Calculated properties

At the r²SCAN on HSE06 geometries level, yttrium replacing lanthanum (Y_La) in hexagonal La₂O₃ in No. 164 (charge -1, spin 1/2, about Cs symmetry, nucleus: La with 7 O at 2.32 to 2.75 Å, 3.87 Å from the atom with the most spin) (remark: the defect's images may have set the spin's place) shows a net spin within the atom's Voronoi cell of 0.008 electrons. According to rev-vdW-DF2, the reaction HCOOH* → HCOO* + H* on Ir(111) precovered with 1.9 hfac per nm² (1.61 nm² cell, hfac: hexafluoroacetylacetonate) (remark: this method missed its lab check on clean surfaces' barriers; the clean surface's cell may differ in width) has a transition-state energy relative to that on the clean surface, both referenced to the gas phase of 0.08 eV. At the DD-r²SCAN level, aluminum replacing hafnium (Al_Hf) in ferroelectric orthorhombic HfO₂ (total spin moment of 1 μB in the 0 charge state and 0 μB in the -1 charge state) (remark: the same atoms are lower as another defect; such values missed their lab check) shows an emission bandwidth at 0 K for electron capture by a center of charge 0 of 0.57 eV. At the HSE06 on r²SCAN+rVV10 geometries level, an antiparallel bilayer of MgBr2 on ZrSe2 in AbC BaC stacking (sites lettered from the bottom, anions in capitals, strained to a common lattice) (remark: not checked against measurements) shows an E_v(Γ) vs. top-surface vacuum level of -6.156 eV, a fraction of the VBM state localized on layer 1 from the bottom of 100 %, a fraction of the VBM state localized on layer 2 from the bottom of 0.00 %, an energy of the conduction band bottom at M with the top-side vacuum level set to zero of -4.927 eV, a CBM weight on layer 1 from the bottom of 100 % and a CBM weight on layer 2 from the bottom of 0.00 %. At the B2GP-PLYP-D3(BJ)//ωB97X-D3(BJ) level, the gas-phase dissociative ionization e⁻ + YCp2Br → YCp2 + Br⁺ + 2 e⁻ (remark: not checked against measurements) shows a thermochemical threshold E_th(0 K) of 16.67 eV. At the PBEsol ΔSCF on r²SCAN+rVV10 geometries level, a surface Ga atom (bonded to 3 O, and to N of the adsorbate; 1.1 Å below the adsorbate-free surface's top heavy atom) beside the adsorbed product of the step Hf(NMe2)3* → Hf(NMe2)2* + NMe2* (earlier: Hf(NMe2)4 dissociates at its bond to NMe2) on bare amorphous InGaZnO4 (coverage 0.86 per nm²) (remark: its lab check passed, but had no case like this; one small patch, and a learned potential made the glass; the product may have lower forms) shows a ΔBE(Ga 2p3/2) vs. the substrate peak of 0.04 eV. At the level of a mean-field microkinetic model on optB88-vdW//rev-vdW-DF2 (worse than guessing on published processes), thermal ALD of W on W(110) from WH2Cp2, then HI, then H2 (doses: 10 Pa for 2 s then 100 Pa for 10 s then 100 Pa for 10 s, with 5 s purges) (remark: this model missed its lab check; the precursor already loosens a ligand as it lands; the model has no sink for the precursor's carbon, so any that stays limits growth; no growth of W, with solid WC favoured; that may be false, as this functional puts deposition too far uphill) shows a net W GPC at 300 °C of 0.00 atoms/nm² and a net W GPC at 400 °C of 0.00 atoms/nm². At the DD-r²SCAN level, a beryllium–manganese defect pair (Beᵢ–Mn_Ga) in hexagonal GaN (lowest-energy configuration for each charge state) (remark: not checked against measurements) shows a lowest eigenvalue of the elastic dipole tensor in charge state +1, with the Fermi level at the VBM (positive for lattice expansion) of 8.8 eV, a P_2 (principal elastic dipole components ordered P_1 ≤ P_2 ≤ P_3, positive = expansive), q = +1, E_F = E_VBM of 11.5 eV and a highest principal component of the elastic dipole tensor, P_max (charge state +1, Fermi level at the valence band maximum, positive for expansion of the host) of 14.6 eV. At the r²SCAN+rVV10 level, a gain peak (mostly the antisymmetric C-H stretch of CH3 bonded to C; the higher in wavenumber of 2 such) in the infrared difference spectrum (after less before, reacting groups only, field normal to the surface, 20 cm-1 line width) of the step SiH3(NiPr2) → SiH3* + NiPr2* on pristine Ru(0001) (1.0 nm² per periodic cell) (remark: such values missed their lab check in r2SCAN+rVV10; the product may have lower forms) shows a harmonic vibrational frequency of 3128 cm-1. At the PW6B95-D3(BJ)//ωB97X-D3(BJ) level, the gas-phase silylation Co(Me-amd)2 + SiH4 → Co(Me-amd)(SiH3) + HMe-amd (HMe-amd: N,N'-dimethylacetamidine, Me-amd: N,N'-dimethylacetamidinate) (remark: not checked against measurements) shows a reaction enthalpy ΔH_r (298 K) of 114.7 kJ mol⁻¹. According to optB86b-vdW, a bilayer of BiTeBr (Br-Bi-Te from the bottom) on BiTeBr (Te-Bi-Br from the bottom) sliding from AbC AcB to AbC BaC stacking (registry given bottom first, anions in caps) (remark: the same calculation in r2SCAN+rVV10 missed its lab check; sensitive to the choice of valence shells) has a shear soliton width (Frenkel-Kontorova model) of 2.88 nm. According to r²SCAN ΔSCF on HSE06 geometries, an O atom (bonded to 1 Ga at 1.92 Å, 2 Zn at 2.09 to 2.12 Å and 1 In at 2.17 Å; 2.8 Å from the defect's centre; 4.4 Å into the amorphous InGaZnO4 from the interface) at an O vacancy (charge 0; 2.2 Å into the amorphous InGaZnO4 from the interface) in a stack of amorphous SiO2 on amorphous InGaZnO4 (remark: atoms' shifts narrowly missed their lab check; one small model of the interface) has a defect-induced shift in the O 1s binding energy of the same atom of -0.12 eV. According to r²SCAN+rVV10, a gain peak (mostly the bend of OH bonded to three Al) in the infrared difference spectrum (after less before, reacting groups only, field normal to the surface, 20 cm-1 line width) of the step O-H* + SiMe3(NMe2) → O-SiMe3* + HNMe2 on hydroxylated α-Al2O3(1-102), with 4.1 terminal OH and 4.1 bridging OH per nm² (1.2 nm² cell) (remark: such values missed their lab check in r2SCAN+rVV10; the product may have lower forms) has a harmonic vibrational frequency of 1076 cm-1. According to RPBE//rev-vdW-DF2, SiH2Cl adsorbed on Si-terminated CoSi2(111) precovered with 2.7 Me-amd per nm² (1.49 nm² cell, Me-amd: N,N'-dimethylacetamidinate) (remark: the same calculation in rev-vdW-DF2 missed its lab check on clean surfaces; the layer has a lower arrangement that the search missed) has a formation energy taking SiH₄(g), HCl(g) and H₂(g) as reference states of -1.11 eV. According to r²SCAN-D4/SMD//B3LYP-D4, the aqueous cleavage of the Ge-N bond of GeF3-NHGe(OH)3 (a cluster model of the oxidised surface of a nitride of Ge) by water (3 further explicit waters, in pure water, associative path) (remark: this method missed its lab check) has a G_rel of the 4th intermediate (adduct, 25 °C, separated reactants as reference) of -71.9 kJ mol⁻¹, a relative free energy ΔG of the Ge–N bond-breaking transition state TS5 at 25 °C (separated reactants taken as zero) of -28.5 kJ mol⁻¹ and a product-complex free energy at 25 °C, referenced to the free reactants of -85.3 kJ mol⁻¹. According to r²SCAN+rVV10//rev-vdW-DF2, the SiCl₄* → SiCl₃* + Cl* step on a NiSi(111) slab with Ni/Si termination and 1.9 Me-amd per nm² already adsorbed (1.54 nm² cell, Me-amd: N,N'-dimethylacetamidinate) (remark: the same calculation in rev-vdW-DF2 missed its lab check on clean surfaces' barriers; the search may have missed a lower arrangement of the layer; the saddle is mainly another motion than the bond's breaking) has a barrier height from the adsorbed reactant to the transition state of 0.77 eV and an energy of the activated complex relative to the reactant in the gas phase of 0.21 eV.